At the MACE-MPA-0 (machine-learned potential) level, GaInZnS4 (I-4) shows an atomic volume of 23.3 Å³ per atom.
According to SCAN+rVV10, Zr4Si4SeS3 (I4mm) has a ΔEf of -1.33 eV per atom.
According to OFR2, TaAlPb2O6 (Fm-3m) has a theoretical Eg^dir of 2.785 eV.
At the DFT-HSE06 level, Cd4S3Se (Cm) shows a theoretical bandgap energy of 1.95 eV.
According to DD-PBE0, BaSrMgAs2 (Cmc21) has a theoretical Eg^dir of 1.775 eV.
According to DFT-HSE06, Ge7C (Pm) (remark: without LO-TO splitting) has a highest optical phonon frequency at Γ of 626 cm-1.
According to PET-OMat-S (machine-learned potential), Zn3CdSe2Te2 (R3m) (+2.25% strain along [11-20], no Poisson relaxation) has a lowest ω_opt(Γ) (< 0 if imaginary) of 28.74 cm-1.
At the DFT-HSE06 level, LaHfNi2 (Amm2) shows a near-Fermi-level density of states (DOS, window half-width ≈ 0.2 eV) of 0.585 states/eV per atom and a mean Fermi velocity ⟨vF⟩ of 4.500 10⁵ m/s.